{"formula": "single Zr atom adsorbed at a close-packed step of Mo(110)", "xc": "transition-state theory on PBEsol with r²SCAN+rVV10's prefactor", "remark": "the same calculation in r2SCAN+rVV10 missed its lab check on barriers", "hop-over (roll-over) step-descent rate per path at 25 °C [s⁻¹]": 4.3e-12, "hop-over (roll-over) step-descent rate per path at 100 °C [s⁻¹]": 2.6e-07, "hop-over (roll-over) step-descent rate per path at 250 °C [s⁻¹]": 0.076, "hop-over (roll-over) step-descent rate per path at 400 °C [s⁻¹]": 81}
{"formula": "single zinc adatom at an A-type step, with its square microfacet, on Cu(111)", "xc": "transition-state theory on RPBE with r²SCAN+rVV10's prefactor", "remark": "the same calculation in r2SCAN+rVV10 missed its lab check on barriers; only a scale, as the barrier is under 3 kT", "hop-over (roll-over) step-descent rate per path at 400 °C [s⁻¹]": 1.6e+11}
{"formula": "single manganese adatom at an A-type step, with its square microfacet, on Hf(0001)", "xc": "transition-state theory on r²SCAN+rVV10 with PBEsol's prefactor", "remark": "this method missed its lab check on barriers; the search for paths was incomplete; a saddle lies slightly off the traced path; functionals disagree on its spin; the slab's magnetism may be an artefact; the prefactor is assumed, and may be tenfold off", "hop-over (roll-over) step-descent rate per path at 25 °C [s⁻¹]": 4.2e-06, "hop-over (roll-over) step-descent rate per path at 100 °C [s⁻¹]": 0.014, "hop-over (roll-over) step-descent rate per path at 250 °C [s⁻¹]": 150, "hop-over (roll-over) step-descent rate per path at 400 °C [s⁻¹]": 26000}
{"formula": "one adsorbed Au atom at a close-packed step edge of Au(100)", "xc": "transition-state theory on PBEsol with r²SCAN+rVV10's prefactor", "remark": "the same calculation in r2SCAN+rVV10 missed its lab check on barriers", "hop-over (roll-over) step-descent rate per path at 25 °C [s⁻¹]": 0.033, "hop-over (roll-over) step-descent rate per path at 100 °C [s⁻¹]": 20, "hop-over (roll-over) step-descent rate per path at 250 °C [s⁻¹]": 29000, "hop-over (roll-over) step-descent rate per path at 400 °C [s⁻¹]": 1.6e+06}